Calculated properties

YTiZr in P3m1, No. 156 (lattice fixed to that of YScZr) was studied in PBEsol+DMFT, where its largest lasting moment of a d shell in the paramagnet equals 0.439 μB, its largest instantaneous moment of a d shell equals 1.727 μB and its mass enhancement of the quasiparticles equals 1.194.